Simulation summary

HfWCN [P3m1, trigonal] was studied in SevenNet-l3i5 (machine-learned potential), where its elastic stiffness constant C$_{44}$ equals 115.6 GPa, its polycrystalline Poisson's ratio ν (Hill average) equals 0.349, its polycrystalline longitudinal sound velocity equals 5.590 km s⁻¹, its transverse acoustic velocity v$_{T}$ in polycrystalline form equals 2.690 km s⁻¹ and its elastic-constant Debye temperature T$_{D}$ equals 403.4 K.